First-principles data

Compound & System & Functional & Remark & Result \\
\hline
step IrH* + H* ⟶ H$_{2}$* + Ir* on the Ir(111) slab & - & rev-vdW-DF2 & this method puts whole depositions too far uphill & ΔE$_{rxn}$ (species adsorbed separately) 1.02 eV \\
reaction MoCp2* + H* → Mo(Cp)* + CpH* on Mo(110) & - & optB88-vdW//rev-vdW-DF2 & this method puts whole depositions too far uphill & ΔE$_{rxn}$ (species adsorbed separately) 0.60 eV \\
reaction MoCp2* → Mo(Cp)* + (Cp)* on Mo/N-terminated β-Mo2N(001) & - & optB88-vdW//rev-vdW-DF2 & this method puts whole depositions too far uphill & ΔE$_{rxn}$ (species adsorbed separately) -0.02 eV \\
a-HfO$_{2}$ slab with 6.7 surface OH per nm² & reaction HfCl4 → HfCl3* + Cl*, surface cell area 1.19 nm² & optB88-vdW//r²SCAN+rVV10 & not checked against measurements; one patch of a glass that a learned potential made & ΔE, separated reactants → adsorbed products -2.37 eV \\